Simulation summary

Formula, Symmetry, Case, Theory, Remark, Result
SrIr3Ga2, P6/mmm, +2.25% [1-100]/[11-20] shear strain, DFT (r2SCAN), -, mean distance to the nearest neighbour 2.646 Å; shortest distance from Ga to its first shell of neighbours 2.530 Å; longest distance from Ga to its first shell of neighbours 2.545 Å
Al7As4Sb3, R3, +2.4% [0001] uniaxial strain, DFT (r2SCAN), -, volume 25.9 Å³ per atom
C6H6I2N2O, P-1, -, HSE06+D3, doubtful, hole mass (harmonic mean over directions) 4.124 m_e
TiAl3Cu12, Fmm2, -0.5% [100] uniaxial strain, DFT-PBEsol, -, volume 12.1 Å³ per atom
TiAu4, C2/m, -, hybrid DFT (HSE06), -, volume 17.1 Å³ per atom
CuSnBi, I4mm, -, rVV10, -, density of states within about 0.2 eV of the Fermi level 0.479 states/eV per atom
Fr2Sb3, Fmmm, -, hybrid DFT (HSE06), -, computed smallest direct gap 0.688 eV
Tl2SnF2Cl4, C2/m, +1% biaxial strain in the (001) plane, vdW-DF-cx, -, electron effective mass 0.86 electron masses